Simulation summary

Q: What does HSE06 give for S substituting for Se in HgAl2SeTe3 (P1) (site fraction 1/5)?
A: The computed widest gap near the Fermi level is 1.963 eV and the computed gap between filled and empty levels is 1.963 eV.

Q: What does HSE12s give for Nb2CN (Cmc2_1)?
A: The density of states within about 0.2 eV of the Fermi level is 0.431 states/eV per atom.

Q: What does r2SCAN+SOC give for a neutral missing Au atom (site 6 of 7) in Au13Cu3 (Amm2) (32-atom supercell, Cu-rich conditions) (remark: doubtful: it includes the strain energy of another functional's geometry)?
A: The defect formation energy is 0.6 eV.

Q: What does r2SCAN+rVV10 give for VIrCoAl (F-43m) (remark: doubtful: the average over energy may be far from the value at the Fermi level itself, and can even change the other way)?
A: The spin polarisation near the Fermi level is 91.60 %.

Task: estimate the r2SCAN+D3(BJ)-ATM result for S substituting for N in tetragonal ADA (H6AsNO4) (site fraction 1/4).
Answer: net spin moment of the cell 1 μB

Task: estimate the HSE06 result for Ag2GaBO4 (I-4).
Answer: energy of formation -1.4 eV per atom

Q: What does GW (G0W0@r2SCAN) give for double perovskite Sr2AlTaO6 (Fm-3m)?
A: The computed widest gap near the Fermi level is 5.678 eV and the computed gap between filled and empty levels is 5.678 eV.

Task: estimate the HISS result for ThCd2 (P6/mmm).
Answer: computed band gap 0.0 eV

Q: What does PBEsol give for Sc2RhIn8 (P4/mmm)?
A: The density of states within about 0.4 eV of the Fermi level is 0.393 states/eV per atom.

Task: estimate the r2SCAN result for the (10-10) surface of ThNF (R-3m) (6.9 Å film).
Answer: electron affinity 2.4 eV

Q: What does optPBE-vdW give for Ca2AgCu4As3 (C222)?
A: The density of states within about 0.4 eV of the Fermi level is 0.301 states/eV per atom.

Q: What does r2SCAN give for Mg2GeO4(001) (Fddd) (10.8 Å thick)?
A: The ionization potential is 7.0 eV.